DFT results

amorphous SiO2 surface with an OH density of 4.1 nm⁻², reaction O-H* + Ni(dmap)2 → O-Ni(dmap)* + Hdmap (Ni(dmap)2 = bis(1-dimethylamino-2-propoxo)nickel) at a full inhibitor layer of (dimethylamino)trimethylsilane (bound by SiMe3(NMe2) + H* → SiC3H9* + C2H7N; 2.8 per nm²), simulation cell cross-section 1.45 nm²; rev-vdW-DF2//r²SCAN+rVV10 (remark: not checked against measurements; from a constrained structure, not a true saddle; its electronic state is in doubt; one patch of a glass that a learned potential made; the slab has a lower form); transition-state energy relative to the separated reactants: 3.00 eV; ΔE‡ shift of the TS level by the inhibitor (inhibited − uninhibited, best site on each): 4.31 eV
distorted bare cubic TaN(100) surface, tricarbonyl(1,3-cyclohexadiene)ruthenium adsorbed, simulation cell cross-section 1.54 nm²; transition-state theory on rev-vdW-DF2//r²SCAN+rVV10 (remark: not checked against measurements; a structure isn't fully relaxed; its electronic state is in doubt; the ideal slab's distortion is peculiar to this cell); Arrhenius Ea for molecular desorption at 250 °C: 2.73 eV; log10[k_des,mol (s⁻¹)] at 150 °C: -10.6; log10[k_des,mol (s⁻¹)] at 250 °C: -4.3; log10[k_des,mol (s⁻¹)] at 350 °C: -0.1; log10[k_des,mol (s⁻¹)] at 450 °C: 2.9
model Ru native oxide: disordered RuO2 overlayer on Ru(0001), 3.8 OH per nm², bis(ethylcyclopentadienyl)ruthenium adsorbed on a full inhibitor layer of acetylacetone (enol) (bound by Hacac + OH* → C5H7O2* + H2O; 2.5 per nm²), 1.57 nm² supercell, gas pressure 10 Pa; transition-state theory on optB88-vdW//r²SCAN+rVV10 (remark: not checked against measurements; its electronic state is in doubt; one patch of a glass that a learned potential made; with estimated vibrations); log10 θeq of the intact molecule at 250 °C, neglecting reactions: -0.2
NiSi(010) (bare, space group Pnma, shortest axis b), reaction [C4H9S]* + MoCl5 → Cl* + [C4H9S]MoCl4 at a full inhibitor layer of butanethiol (bound by BuSH → C4H9S* + H*; 4.4 per nm²), simulation cell cross-section 1.13 nm²; r²SCAN+rVV10 (remark: not checked against measurements; other bonds change too; the slab has a lower form); adsorbed-product state energy with respect to the isolated reactants: -1.49 eV; net reaction energy with reactants and products at infinite separation: 0.18 eV
bare Cu(111), reaction HfCl4 → HfCl3* + Cl* at a full inhibitor layer of butyltrihydroxysilane (bound by Si(nBu)(OH)3 → SiC4H11O3* + ½ H2; 5.4 per nm²), 1.48 nm² cell, gas at 10 Pa; transition-state theory on r²SCAN+rVV10 (remark: not checked against measurements; from a constrained structure, not a true saddle; includes a rearrangement of the surface; the reference layer relaxed to a lower form; the top may be a constrained point on the way into the layer; with estimated vibrations); Arrhenius activation energy of the reaction from the adsorbed state at 250 °C: 1.35 eV; decadic logarithm of the rate coefficient in s⁻¹ for reaction out of the adsorbed state at 250 °C: 0.1; log10(r_fwd / s⁻¹) per site at 250 °C, reverse reaction neglected: -10.3
amorphous HfO2 surface with an OH density of 6.7 nm⁻², reaction SiMe3(NHSiMe3) → SiMe3* + NHSiMe3* (with one of the surface's OH pulled off it and onto the Si, so that the unit has no bond to the surface; SiMe3(NHSiMe3) = hexamethyldisilazane), simulation cell cross-section 1.19 nm²; r²SCAN+rVV10 (remark: not checked against measurements; a product has no bond to the surface, and might desorb; one patch of a glass that a learned potential made); adsorbed-product state energy with respect to the isolated reactants: -0.89 eV
OH- and NH-terminated β-Si3N4(0001) (6.0 OH/nm², 6.0 NH/nm²), reaction O-H* + Ru(C6H6)(chd) → O-Ru(C6H6)(chd·H)* (Ru(C6H6)(chd) = (benzene)(1,3-cyclohexadiene)ruthenium), 1.50 nm² supercell, gas pressure 10 Pa; transition-state theory on ωB97M-V//r²SCAN+rVV10 (remark: r2SCAN+rVV10 missed its lab check on sticking probabilities; a lower path may exist; the saddle may be that of another motion; the slab has a lower form); Arrhenius activation energy of the reaction from the adsorbed state at 250 °C: 0.84 eV; decadic logarithm of the rate coefficient in s⁻¹ for reaction out of the adsorbed state at 250 °C: 4.5; decadic logarithm of the reverse reaction rate constant, k in s⁻¹, at 250 °C: 11.3; log10(r_fwd / s⁻¹) per site at 250 °C, reverse reaction neglected: -2.2
bare TiN(100), reaction Y(MeCp)3 → C18H20Y* + H* (by C-H scission, on the surface's metal atoms; Y(MeCp)3 = tris(methylcyclopentadienyl)yttrium) at a full inhibitor layer of butanethiol (bound by BuSH → C4H9S* + ½ H2; 5.6 per nm²), 1.78 nm² cell; r²SCAN+rVV10 (remark: not checked against measurements; from a constrained structure, not a true saddle; its electronic state is in doubt; the inhibitors move aside, over an unknown barrier; the reference layer relaxed to a lower form); activation energy from the adsorbed state: 5.55 eV
amorphous Al2O3 surface with an OH density of 7.2 nm⁻², reaction [C8H18O3P]* + Mo(CO)6 → [C8H18O3P]Mo(CO)5* + CO at a full inhibitor layer of octylphosphonic acid (bound by OctPO3H2 → OctPO3H2*; 4.5 per nm²), less one molecule per cell,, 1.11 nm² supercell, gas pressure 10 Pa; transition-state theory on HSE06-D3(BJ)//r²SCAN+rVV10 (remark: not checked against measurements; one patch of a glass that a learned potential made; the reference layer relaxed to a lower form; the slab has a lower form; with estimated vibrations); log10(net TOF / s⁻¹) at 150 °C, without competing reactions: -16.6; log10(net TOF / s⁻¹) at 250 °C, without competing reactions: -13.5; log10(net TOF / s⁻¹) at 350 °C, without competing reactions: -11.3
clean Mo(110), reaction MoO2Cl2 → MoO2Cl* + Cl* at a full inhibitor layer of benzenethiol (bound by PhSH → C6H5S* + ½ H2; 2.0 per nm²), 1.54 nm² supercell, gas pressure 10 Pa; transition-state theory on rev-vdW-DF2//r²SCAN+rVV10 (remark: not checked against measurements; the inhibitors move aside, over an unknown barrier; with estimated vibrations); log10(net TOF / s⁻¹) at 250 °C, without competing reactions: 4.2; log10(net TOF / s⁻¹) at 400 °C, without competing reactions: 4.2; log10(net TOF / s⁻¹) at 550 °C, without competing reactions: 2.5
clean W(110), reaction [C4H9S]* + MoO2Br2 → Br* + [C4H9S]MoO2Br* at a full inhibitor layer of butanethiol (bound by BuSH → C4H9S* + ½ H2; 6.1 per nm²), less one molecule per cell,, simulation cell cross-section 1.48 nm²; rev-vdW-DF2//r²SCAN+rVV10 (remark: not checked against measurements; the reference layer relaxed to a lower form; the top may be a constrained point on the way into the layer); transition-state energy relative to the separated reactants: -0.17 eV
clean Ru(0001), bis(ethylcyclopentadienyl)ruthenium adsorbed on a full inhibitor layer of (diethylamino)trimethylsilane (bound by SiMe3(NEt2) → SiC7H18N* + ½ H2; 1.9 per nm²), simulation cell cross-section 1.57 nm²; transition-state theory on optB88-vdW//r²SCAN+rVV10 (remark: not checked against measurements; with estimated vibrations); Arrhenius Ea for molecular desorption at 250 °C: 0.70 eV; log10[k_des,mol (s⁻¹)] at 150 °C: 9.9; log10[k_des,mol (s⁻¹)] at 250 °C: 11.5; log10[k_des,mol (s⁻¹)] at 350 °C: 12.6